Calculated properties

DFT (LDA) gives Au1 Li1 S2 (#58) (remark: without LO-TO splitting) a top zone-centre optical mode of 334 cm-1.
PET-OMat-S (machine-learned potential) predicts that Ru2 Ta1 W1 (#47) (remark: without LO-TO splitting) has a top zone-centre optical mode of 207 cm-1.
revPBE+D3(BJ) gives As2 Se3 (#12) (remark: without LO-TO splitting) a top zone-centre optical mode of 247 cm-1.
DFT (r2SCAN) predicts that Bi1 Li1 O3 (#148) (remark: without LO-TO splitting) has a top zone-centre optical mode of 563 cm-1.